First-principles data

Task: estimate the B2GP-PLYP-D3(BJ)//ωB97X-D3(BJ) result for gaseous NbOF3 (name: trifluorooxoniobium) (remark: not checked against measurements).
Answer: vertical ionization energy 13.43 eV, adiabatic ionization energy 12.41 eV, vertical electron affinity -0.12 eV, adiabatic electron affinity 1.03 eV and anion vertical detachment energy 1.95 eV

Q: What does B2GP-PLYP-D3(BJ)//ωB97X-D3(BJ) give for gaseous SnH3Cl (name: chlorotrihydridotin) (remark: not checked against measurements)?
A: The vertical ionization energy is 11.09 eV, the adiabatic ionization energy is 10.64 eV, the adiabatic electron affinity is 0.50 eV and the anion vertical detachment energy is 2.15 eV.

Q: What does r²SCAN-D4//ωB97X-D3(BJ) give for gaseous SiMe(OMe)2 (name: dimethoxo(methyl)silicon) (remark: not checked against measurements)?
A: The vertical ionization energy is 7.42 eV, the adiabatic ionization energy is 6.05 eV, the vertical electron affinity is 0.30 eV, the adiabatic electron affinity is 0.95 eV and the anion vertical detachment energy is 1.69 eV.

Q: What does ωB97M-V//ωB97X-D3(BJ) give for gaseous InMe(NHMe) (name: methyl(methylamido)indium) (remark: not checked against measurements)?
A: The vertical ionization energy is 7.27 eV, the adiabatic ionization energy is 6.13 eV, the vertical electron affinity is 1.06 eV, the adiabatic electron affinity is 1.53 eV and the anion vertical detachment energy is 1.77 eV.

Task: estimate the ωB97M-V//ωB97X-D3(BJ) result for gaseous Al(vinyl)Cl (name: chloro(vinyl)aluminium) (remark: not checked against measurements).
Answer: vertical ionization energy 7.73 eV, adiabatic ionization energy 6.85 eV, vertical electron affinity 1.22 eV, adiabatic electron affinity 1.75 eV and anion vertical detachment energy 2.11 eV

Q: What does B2GP-PLYP-D3(BJ)//ωB97X-D3(BJ) give for gaseous ZrOI (name: iodooxozirconium) (remark: not checked against measurements)?
A: The vertical ionization energy is 6.98 eV, the adiabatic ionization energy is 6.99 eV and the adiabatic electron affinity is 1.54 eV.

Task: estimate the r²SCAN-D4//ωB97X-D3(BJ) result for gaseous Nb(NtBu)H3 (name: (tert-butylimido)trihydridoniobium) (remark: not checked against measurements).
Answer: vertical ionization energy 9.44 eV, adiabatic ionization energy (the cation is rearranged) 7.56 eV, vertical electron affinity 0.52 eV, adiabatic electron affinity 0.97 eV and anion vertical detachment energy 1.31 eV

Task: estimate the CCSD(T)//ωB97X-D3(BJ) result for gaseous GeCl2(OH)2 (name: dichlorodihydroxygermane) (remark: not checked against measurements).
Answer: vertical ionization energy 12.00 eV, adiabatic ionization energy 11.26 eV, adiabatic electron affinity 1.23 eV and anion vertical detachment energy 3.38 eV

Task: estimate the r²SCAN-D4//ωB97X-D3(BJ) result for gaseous SiEt(NMe2)3 (name: tris(dimethylamino)(ethyl)silane) (remark: not checked against measurements).
Answer: vertical ionization energy 6.94 eV and adiabatic ionization energy 6.72 eV

Q: What does PBE0-D3(BJ)//ωB97X-D3(BJ) give for gaseous P(NH2)3 (name: triaminophosphine) (remark: not checked against measurements)?
A: The vertical ionization energy is 8.25 eV and the adiabatic ionization energy is 7.32 eV.

Q: What does r²SCAN-D4//ωB97X-D3(BJ) give for gaseous GaMe2(SiMe3) (name: dimethyl(trimethylsilyl)gallium) (remark: not checked against measurements)?
A: The vertical ionization energy is 7.95 eV, the adiabatic ionization energy is 7.20 eV, the adiabatic electron affinity is 0.31 eV and the anion vertical detachment energy is 0.96 eV.

Task: estimate the r²SCAN-D4//ωB97X-D3(BJ) result for gaseous Zr(SiH3)4 (name: tetrakis(silyl)zirconium) (remark: not checked against measurements).
Answer: vertical ionization energy 8.48 eV, adiabatic ionization energy (the cation is rearranged) 6.14 eV, vertical electron affinity 2.09 eV, adiabatic electron affinity 2.47 eV and anion vertical detachment energy 2.60 eV

Q: What does ωB97M-V//ωB97X-D3(BJ) give for gaseous Ge(SH)2 (name: bis(sulfanyl)germanium) (remark: not checked against measurements)?
A: The vertical ionization energy is 9.28 eV, the adiabatic ionization energy is 8.96 eV, the vertical electron affinity is 0.55 eV, the adiabatic electron affinity is 0.90 eV and the anion vertical detachment energy is 1.40 eV.

Q: What does r²SCAN-D4//ωB97X-D3(BJ) give for gaseous ScO(OH) (name: hydroxooxoscandium) (remark: not checked against measurements)?
A: The vertical ionization energy is 9.35 eV, the adiabatic ionization energy is 8.67 eV, the vertical electron affinity is 0.87 eV, the adiabatic electron affinity is 1.00 eV and the anion vertical detachment energy is 1.02 eV.

Task: estimate the r²SCAN-D4//ωB97X-D3(BJ) result for gaseous IrHCl3 (name: trichlorohydridoiridium) (remark: not checked against measurements).
Answer: vertical ionization energy 9.17 eV, adiabatic ionization energy 8.95 eV, vertical electron affinity 2.81 eV, adiabatic electron affinity 3.14 eV and anion vertical detachment energy 3.35 eV

Task: estimate the CCSD(T)//ωB97X-D3(BJ) result for gaseous IrH (name: iridium monohydride) (remark: not checked against measurements).
Answer: vertical ionization energy 8.74 eV and adiabatic ionization energy 8.74 eV

Task: estimate the r²SCAN-D4//ωB97X-D3(BJ) result for gaseous Si(OMe)2(OtBu) (name: (tert-butoxo)dimethoxosilicon) (remark: not checked against measurements).
Answer: vertical ionization energy 7.30 eV, adiabatic ionization energy 5.93 eV, vertical electron affinity 0.28 eV, adiabatic electron affinity 1.20 eV and anion vertical detachment energy 2.00 eV

Q: What does r²SCAN-D4//ωB97X-D3(BJ) give for gaseous GeMe2I2 (name: diiododimethylgermane) (remark: not checked against measurements)?
A: The vertical ionization energy is 8.74 eV, the adiabatic ionization energy (the cation is rearranged) is 8.56 eV and the adiabatic electron affinity is 1.41 eV.

Q: What does ωB97M-V//ωB97X-D3(BJ) give for gaseous RhCp(CO)(PMe3) (name: carbonyl(cyclopentadienyl)(trimethylphosphine)rhodium) (remark: not checked against measurements)?
A: The vertical ionization energy is 6.67 eV and the adiabatic ionization energy is 6.29 eV.

Q: What does r²SCAN-D4//ωB97X-D3(BJ) give for gaseous TiF3Cl (name: chlorotrifluorotitanium)?
A: The vertical ionization energy is 12.56 eV.

Q: What does B2GP-PLYP-D3(BJ)//ωB97X-D3(BJ) give for gaseous SiH3(OPh) (name: (phenoxy)silane) (remark: not checked against measurements)?
A: The vertical ionization energy is 8.64 eV and the adiabatic ionization energy is 8.29 eV.

Task: estimate the r²SCAN-D4//ωB97X-D3(BJ) result for gaseous Hthd (name: 2,2,6,6-tetramethyl-3,5-heptanedione (enol)) (remark: this method's mean absolute error is over its lab check's limit).
Answer: vertical ionization energy 8.56 eV

Q: What does PBE0-D3(BJ)//ωB97X-D3(BJ) give for gaseous GeCl3(dmae) (name: trichloro(2-dimethylaminoethoxy)germane) (remark: not checked against measurements)?
A: The vertical ionization energy is 9.82 eV, the adiabatic ionization energy (the cation is rearranged) is 7.62 eV, the adiabatic electron affinity (the anion is rearranged) is 1.56 eV and the anion vertical detachment energy (the anion is rearranged) is 3.00 eV.

Q: What does r²SCAN-D4//ωB97X-D3(BJ) give for gaseous InCl2(dmae) (name: dichloro(2-dimethylaminoethoxo)indium) (remark: not checked against measurements)?
A: The vertical ionization energy is 9.12 eV, the adiabatic ionization energy (the cation is rearranged) is 8.30 eV, the adiabatic electron affinity is 1.34 eV and the anion vertical detachment energy is 2.44 eV.